Q: What does PET-OMat-S (machine-learned potential) give for PtCu₂Al in Pmm2?
A: The formation energy is -0.44 eV/atom.

Q: What does MACE-MPA-0 (machine-learned potential) give for ZrPd₂Zn in I4/mmm?
A: The formation energy is -0.67 eV/atom.

Q: What does WC give for La2CuAuZn4Ge2 in Amm2 (remark: doubtful: it includes the strain energy of another functional's geometry)?
A: The formation energy is -0.50 eV/atom.

Q: What does DFT-LDA give for Ta8Si3Ge in P422?
A: The formation energy is -0.52 eV/atom.

Q: What does HSE06 hybrid DFT give for CsRbK₂ZnAs₂ in R3m?
A: The formation energy is -0.50 eV/atom.

Q: What does PET-OMat-S (machine-learned potential) give for ZnTlAsSe in R3m?
A: The formation energy is -0.23 eV/atom.

Task: estimate the AM05 result for CuInBi in P6₃mc.
Answer: formation energy 0.12 eV/atom

Q: What does DFT-LDA give for Y2Ti2SiGe in Imma (remark: doubtful: it includes the strain energy of another functional's geometry)?
A: The formation energy is -0.72 eV/atom.

Q: What does r2SCAN meta-GGA give for TaV₃Pt₄ in I4/mmm?
A: The formation energy is -0.63 eV/atom.

Q: What does optB88-vdW give for Mg₃RuNi₂In₃ in P6̄2m?
A: The formation energy is -0.07 eV/atom.

Q: What does optB88-vdW give for Hf₂ZrSe₆ in Cm (remark: doubtful: it includes the strain energy of another functional's geometry)?
A: The formation energy is -1.31 eV/atom.

Task: estimate the PET-OMAD-S (machine-learned potential) result for RbScSe2 in P-3m1.
Answer: formation energy -1.58 eV/atom

Q: What does DFT (PBEsol) give for Li2HgSiTe4 in I-42m?
A: The formation energy is -0.42 eV/atom.

Task: estimate the DFT-LDA result for Cu₃AgGe₂S₄Te₂ in P1 (remark: doubtful: it includes the strain energy of another functional's geometry).
Answer: formation energy -0.26 eV/atom

Q: What does MACE-MPA-0 (machine-learned potential) give for LuTiSi in P4/nmm?
A: The formation energy is -0.68 eV/atom.

Task: estimate the DFT (PBEsol) result for La₄SnSeS₂ in I4̄m2.
Answer: formation energy -1.79 eV/atom

Q: What does RPA@r2SCAN give for YScIn₂N₄ in P4/mmm?
A: The formation energy is -0.88 eV/atom.

Task: estimate the BEEF-vdW result for Mo₂Sn₃Sb in Fmm2.
Answer: formation energy 0.05 eV/atom

Q: What does HSE06 hybrid DFT give for Hf₃VC₄ in Pm3̄m?
A: The formation energy is -0.78 eV/atom.

Task: estimate the HSE06 hybrid DFT result for Mg₃ZnO in Pm3̄m.
Answer: formation energy -0.91 eV/atom

Task: estimate the HSE06 hybrid DFT result for Ti2ZrZn in P4mm (remark: doubtful: it includes the strain energy of another functional's geometry).
Answer: formation energy -0.09 eV/atom

Task: estimate the HSE06 hybrid DFT result for Ru4Zn2AlGe in P4/mmm (remark: doubtful: it includes the strain energy of another functional's geometry).
Answer: formation energy -0.28 eV/atom

Q: What does rMS-RPBEl give for TiTaGaAl in Pmmm?
A: The formation energy is -0.34 eV/atom.

Task: estimate the vdW-DF-cx result for In₄NSb₂As in Pmm2.
Answer: formation energy 0.04 eV/atom